First-principles data

According to r²SCAN ΔSCF on r²SCAN+rVV10 geometries, a surface Mo atom (bonded to 10 Mo, and to Si of the adsorbate; level with the adsorbate-free surface's top heavy atom) beside the adsorbed product of the step SiMe3(NMe2) → SiMe3* + NMe2* on bare Mo(110) (coverage 0.89 per nm²) (remark: its lab check passed, but had no case like this; the product may have lower forms) has a Mo 3d5/2 binding energy (referenced to the Fermi level, calibrated to one measured line) of 227.59 eV, a Mo 3d5/2 core-level shift with respect to the substrate line of -0.31 eV, an initial-state contribution to the substrate-referenced molybdenum 3d5/2 binding-energy shift of -0.23 eV and a final-state relaxation term in BE(Mo 3d5/2) − BE(substrate Mo 3d5/2) of -0.08 eV.